Computed values

At the ωB97X-D3(BJ) level, the gas-phase ligand exchange SnH3(CH3) + BH3 → SnH4 + BH2CH3 shows a reaction entropy change ΔS at 298 K and a pressure of 1 bar of 4.3 J/(mol K) and a zero-point energy correction to the reaction enthalpy of -1.0 kJ mol⁻¹. At the ωB97X-D3(BJ) level, the gas-phase reaction Mo(cyclo[CH2CHCHCHCHCHCH])(CO)2 + Si(CH3)(OSiH3)3 → Mo(cyclo[CH2CHCHCHCHCHCH])(Si(OSiH3)3)(CH3)(CO)2 (second reactant: a molecular model of a methyl; surface modeled: a low-k organosilicate) (remark: the path may end in a higher isomer of the product) shows a reaction entropy change ΔS at 298 K and a pressure of 1 bar of -204.6 J/(mol K) and a zero-point energy correction to the reaction enthalpy of 6.0 kJ mol⁻¹.